Simulation summary

niobium oxide (NbO) (space group No. 221), (110) surface plane, 13.8 Å thick film
functional: DFT (PBEsol)
surface energy: 2.42 J/m2

indium aluminum arsenide (InAl2As3) (space group No. 44), (010) surface plane, 18.7 Å thick film
functional: RPBE+D3
remark: doubtful: it includes the strain energy of another functional's geometry
surface energy: 0.91 J/m2

ZnSnAsSb (space group R3m), (11-20) surface, 4.3 Å film
functional: PW91
remark: doubtful: it includes the strain energy of another functional's geometry
surface energy: 0.41 J/m2

rutile SnO2 (space group P42/mnm), (100) surface, 11.9 Å film
functional: DFT (r2SCAN)
remark: doubtful: it includes the strain energy of another functional's geometry
surface energy: 1.52 J/m2

costibite CoSbS (space group No. 31), (100) surface plane, 9.1 Å thick film
functional: MACE-MPA-0 (machine-learned potential)
surface energy: 1.04 J/m2

PdPtSe2S2 (space group No. 14), (001) surface plane, 8.4 Å thick film
functional: DFT (PBEsol)
surface energy: 0.72 J/m2

Ti-Cu-Al compound Ti2CuAl (space group No. 47), (110) surface plane, 7.0 Å thick film
functional: EAM (force field)
surface energy: 1.27 J/m2

CuAl4 (space group C2/m), (001) surface, 11.9 Å film
functional: MACE-MPA-0 (machine-learned potential)
surface energy: 0.74 J/m2

zirconium phosphide (ZrP2) (space group No. 62), (010) surface plane, 3.5 Å thick film
functional: PET-MAD-S 1.6 (machine-learned potential)
surface energy: 1.00 J/m2

FeB-type ZrSi, (010) surface plane, 5.7 Å thick film
functional: DFT (PBE)
remark: doubtful: it includes the strain energy of another functional's geometry
surface energy: 1.80 J/m2

ZrN (space group P63/mmc), (10-10) surface, 11.0 Å film
functional: DFT (PBE)
remark: doubtful: it includes the strain energy of another functional's geometry
surface energy: 2.05 J/m2

NbTa2C2Si (space group No. 107), (110) surface plane, 8.7 Å thick film
functional: PET-OMat-S (machine-learned potential)
surface energy: 1.57 J/m2

AlBN2 (space group P3m1), (11-20) surface, 12.8 Å film
functional: DFT (PBEsol)
surface energy: 0.72 J/m2

indium scandium oxide (InScO3) (space group No. 12), (100) surface plane, 5.7 Å thick film
functional: MACE-MPA-0+D3(BJ) (machine-learned potential)
surface energy: 1.13 J/m2

Sc2S2Se (space group No. 119), (100) surface plane, 7.5 Å thick film
functional: DFT (PBE)
remark: doubtful: it includes the strain energy of another functional's geometry
surface energy: 0.35 J/m2

B20 RuGe (space group No. 198), (001) surface plane, 9.7 Å thick film
functional: SevenNet-0 (machine-learned potential)
surface energy: 1.18 J/m2

Cs2ZrI6 (space group Fm-3m), (111) surface, 13.3 Å film
functional: MACE-MPA-0 (machine-learned potential)
surface energy: 0.02 J/m2

SnPbSeTe (space group No. 160), (11-20) surface plane, 8.8 Å thick film
functional: CHGNet 0.3.0 (machine-learned potential)
surface energy: 0.12 J/m2

ordered FeGe0.5Si0.5 (space group No. 31), (010) surface plane, 5.5 Å thick film
functional: DFT (PBEsol)
surface energy: 2.16 J/m2

β-Si3N4, (0001) surface plane, 7.3 Å thick film
functional: DFT (LDA)
remark: doubtful: it includes the strain energy of another functional's geometry
surface energy: 3.11 J/m2
lab value: Si3N4 (phase not stated): mean surface energy 1.8 J/m² (clean powder surface)

Si3C2Ge (space group Imm2), (100) surface, 8.1 Å film
functional: DFT (PBE)
surface energy: 1.36 J/m2

BaSrTiSnO6 (space group I-4), (100) surface, 11.3 Å film
functional: PET-OMat-S (machine-learned potential)
surface energy: 0.89 J/m2

β-NaFeO2-type MgSiN2, (010) surface plane, 16.2 Å thick film
functional: DFT (PBEsol)
surface energy: 2.13 J/m2

L10 NiCo, (110) surface plane, 8.6 Å thick film
functional: MACE-MPA-0 (machine-learned potential)
surface energy: 2.45 J/m2

lanthanum iron silicide (LaFe2Si2) (space group No. 139), (101) surface plane, 15.0 Å thick film
functional: PET-OMat-S (machine-learned potential)
surface energy: 1.72 J/m2

InN (space group F-43m), (110) surface, 10.6 Å film
functional: PET-OMAD-S (machine-learned potential)
surface energy: 1.45 J/m2

zirconium titanium niobium nitride (ZrTiNbN3) (space group No. 156), (11-20) surface plane, 9.3 Å thick film
functional: DFT (r2SCAN)
remark: doubtful: it includes the strain energy of another functional's geometry
surface energy: 2.52 J/m2

ε-TiO, (10-11) surface plane, 7.1 Å thick film
functional: DFT (PBEsol)
surface energy: 1.79 J/m2

corundum-type V2O3 (space group R-3c), (0001) surface, 7.2 Å film
functional: DFT (PBE)
surface energy: 1.43 J/m2

CuPt-ordered GaP0.5As0.5 (space group No. 160), (11-20) surface plane, 5.9 Å thick film
functional: DFT (PBEsol)
surface energy: 0.81 J/m2

Ta-W-Mo compound TaWMo (space group No. 38), (010) surface plane, 9.0 Å thick film
functional: vdW-DF-cx
remark: doubtful: it includes the strain energy of another functional's geometry
surface energy: 3.39 J/m2

vanadium boride (V3B4) (space group No. 71), (100) surface plane, 5.9 Å thick film
functional: DFT (r2SCAN)
remark: doubtful: it includes the strain energy of another functional's geometry
surface energy: 3.97 J/m2